DFT results

Gd$_{2}$Si$_{2}$O$_{7}$ (gadolinium disilicate) (space group P2$_{1}$/c, no. 14), neutral vacant oxygen site (Va$_{O}$) (site 4 of 4), supercell of 44 atoms | PBEsol | net spin moment of the cell: 56 μB | largest spin moment on one atom: 6.861 μB
Cs2BaCd2Se4 (space group C2/m), Cl substituting for Se (3-fold site), 1 in 12 | AM05 (remark: doubtful: the moment doesn't fit the electron count, so bands are partly filled on this k-mesh) | net spin moment of the cell: 0.893 μB | largest spin moment on one atom: 0.114 μB
InNbO4 (space group P2/c), Mn substituting for In, 1 in 4 | PBEsol | net spin moment of the cell: 4 μB | largest spin moment on one atom: 3.308 μB
UAsTe (space group P4/nmm, no. 129), bismuth atom occupying a tellurium lattice site (Bi$_{Te}$), site fraction 1/8 | HISS (remark: doubtful: the cells may be in different spin or electronic states, so their differences needn't come from the stated change) | net spin moment of the cell: 19.23 μB | largest spin moment on one atom: 2.606 μB
Fr3IrF6 (space group Fm-3m), neutral Fr vacancy (12-fold site), 40-atom cell | r2SCAN | net spin moment of the cell: 1 μB | largest spin moment on one atom: 0.157 μB
NiTa$_{2}$O$_{6}$ (nickel tantalate) (space group P4$_{2}$/mnm, no. 136), tellurium atom occupying a tantalum lattice site (Te$_{Ta}$), site fraction 1/8 | r2SCAN+rVV10 (remark: doubtful: the moment doesn't fit the electron count, so bands are partly filled on this k-mesh) | net spin moment of the cell: 7.667 μB | largest spin moment on one atom: 1.690 μB
Li2TlMnBr6 (space group P-1), neutral Br vacancy (site 2 of 3), 30-atom cell | r2SCAN+rVV10 | net spin moment of the cell: 13 μB | largest spin moment on one atom: 4.205 μB
wolframite-type magnesium molybdate, manganese atom occupying a molybdenum lattice site (Mn$_{Mo}$), site fraction 1/4 | PBEsol | net spin moment of the cell: 1 μB | largest spin moment on one atom: 0.954 μB
NaH$_{3}$O$_{2}$ (space group Pbca, no. 61), neutral vacant hydrogen site (Va$_{H}$) (site 3 of 3), supercell of 48 atoms | LDA | net spin moment of the cell: 1.002 μB
Tl$_{2}$GeF$_{6}$ (thallium hexafluorogermanate) (space group Fm$\bar{3}$m, no. 225), oxygen atom occupying a fluorine lattice site (O$_{F}$), site fraction 1/24 | TASK | net spin moment of the cell: 1 μB | largest spin moment on one atom: 0.601 μB
K2NaIrCl6 (space group I4/m), S substituting for Cl (2-fold site), 1 in 18 | optPBE-vdW | net spin moment of the cell: 1.001 μB | largest spin moment on one atom: 0.327 μB
Fr$_{5}$AuBr$_{4}$ (space group Fmmm, no. 69), sulfur atom occupying a bromine lattice site (S$_{Br}$) (site 2 of 2), site fraction 1/12 | PBEsol (remark: doubtful: it relaxed to a cell whose proportions differ from the given one's by over 8%) | net spin moment of the cell: 1 μB | largest spin moment on one atom: 0.799 μB
Rb$_{2}$CuBr$_{3}$ (space group Pnma, no. 62), neutral interstitial copper (Cu$_{i}$), supercell of 48 atoms | PBEsol (remark: doubtful: the moment doesn't fit the electron count, so bands are partly filled on this k-mesh) | net spin moment of the cell: 0.607 μB | largest spin moment on one atom: 0.113 μB
rhombohedral lanthanum gallium oxide, neodymium atom occupying a lanthanum lattice site (Nd$_{La}$), doped with 25% neodymium | PBEsol | net spin moment of the cell: 3 μB | largest spin moment on one atom: 2.894 μB
Ba3Cr2S6 (space group R-3c), Cs substituting for Ba, 1 in 12 | PBEsol (remark: not the ground state) | net spin moment of the cell: 23 μB | largest spin moment on one atom: 2.711 μB
Li$_{3}$NbO$_{4}$ (trilithium niobate) (space group I$\bar{4}$3m, no. 217), scandium atom occupying a niobium lattice site (Sc$_{Nb}$), site fraction 1/4 | r2SCAN | net spin moment of the cell: 2 μB | largest spin moment on one atom: 0.539 μB